Simulation summary

Q: What does r2SCAN meta-GGA give for tetragonal Fe2Ni (I4/mmm, no. 139) (initial structure: Fmmm)?
A: The magnetic moment per atom is 2.08 μ_B/atom.

Task: estimate the GFN1-xTB (tight binding) result for hexagonal NbS4W (P-6m2, no. 187) (under biaxial strain of +0.5% in the (0001) plane).
Answer: volume 16.9 Å^3/atom

Task: estimate the DFT (PBE) result for CuPt-ordered Ga0.5Al0.5As (+1.5% [0001] uniaxial strain).
Answer: E_strained − E_unstrained 1.955 meV per atom and longitudinal stress in uniaxial tension (+) or compression (−) 1.779 GPa

Task: estimate the DFT (PBE) result for tetragonal ordered InP0.5As0.5 (P-4m2, no. 115) (pressure: 4 GPa).
Answer: volume 26.2 Å^3/atom

Task: estimate the DFT (PBEsol) result for Ta2Cr3NbC6 (Pmmm) (+1.5% uniaxial strain along [010], other dimensions held) (remark: doubtful).
Answer: density of electronic states g(E) within roughly 0.4 eV on either side of the Fermi level 0.523 states/eV per atom

Task: estimate the r2SCAN meta-GGA result for 2H-elemental silver (hcp (A3) input geometry) (remark: doubtful: it includes the strain energy of another functional's geometry).
Answer: E − E_fcc -1.11 meV per atom

Task: estimate the DFT (PBEsol) result for SnZrN2 (Ima2).
Answer: electron band mass 0.41 m0

Q: What does PET-OMat-S (machine-learned potential) give for tetragonal ordered In0.5Ga0.5P0.5As0.5 (P-4m2, no. 115) (under biaxial strain of -3.6% in the (110) plane)?
A: The volume is 24.1 Å^3/atom.

Task: estimate the r2SCAN meta-GGA result for hexagonal Pb3Y5 (P6_3/mcm, no. 193) (under biaxial strain of +1% in the (10-10) plane).
Answer: computed bandgap 0.00 eV

Q: What does MACE-MPA-0 (machine-learned potential) give for rhombohedral GaIn2O6Sc (R3, no. 146)?
A: The Voigt–Reuss–Hill shear modulus is 67.86 GPa, the Young's modulus (Voigt–Reuss–Hill average) is 178.6 GPa, the elastic constant C11 is 275.7 GPa, the elastic constant C12 is 138.8 GPa, the elastic constant C13 is 101.3 GPa and the elastic constant C33 is 231.7 GPa.

Q: What does SevenNet-0 (machine-learned potential) give for rhombohedral BiFe4NaO8 (R3m, no. 160) (remark: not the ground state)?
A: The volume is 12.5 Å^3/atom.

Task: estimate the DFT (PBEsol) result for MgZn2O3 (P3m1) (+3% biaxial strain in the (10-10) plane).
Answer: volume 12.2 Å^3/atom